First-principles data

Compound, System, Theory, Remark, Forward activation energy [eV], Activation energy of the reverse reaction [eV], Reaction energy (negative = exothermic) [eV]
O vacancy near the SiO₂/Si(001) interface (model 2), "1.4 Å into the Si from interface 1, total charge 0, reaction: Si-Si + HF → Si-F + H-Si", RPBE, one path at one site in one model; may include a change elsewhere in the stack; not checked against measurements, 1.38, 1.60, -0.22
near-interface C dangling bond with three Si neighbours in SiO₂ on the polar 4H-SiC surfaces, "0.8 Å into the 4H-SiC from interface 2, the C face, (000-1), of 4H-SiC against SiO2, total charge 0, reaction: C• + H2 → C-H + H", LC-ωPBE, one path at one site in one model; the same calculation in HSE06 missed its lab check, 0.74, 0.73, 0.00